Computed values

At the harmonic transition-state theory on r2SCAN+rVV10//rev-vdW-DF2 level, the reaction CHCCCH* → CHCCC* + H* on Ru(10-15) (remark: the same calculation in rev-vdW-DF2 missed its lab check on barriers) shows a log10(k_1/s⁻¹), forward step, T = 200 °C of 6.5, a log10(k_1/s⁻¹), forward step, T = 300 °C of 7.7, a log10(k_1/s⁻¹), forward step, T = 400 °C of 8.6, a 300 °C reverse rate constant per site at unit coverages, log10(k/s⁻¹) of 5.2 and a log10 of the reaction probability per gas-surface collision at 300 °C of 0.0.